| Crystal | Space group | Case | Theory | Atomic volume [A^3/atom] |
|---|---|---|---|---|
| Cd4N2BrI | #166 | - | TM | 19 |
| Cs2Mg2SnTe4 | #12 | - | PET-OMAD-S (machine-learned potential) | 37 |
| GaAlNP | #160 | P = 6 GPa | DFT (r2SCAN) | 15 |
| SrNi2F6 | P-31m | - | PET-OMat-S (machine-learned potential) | 14 |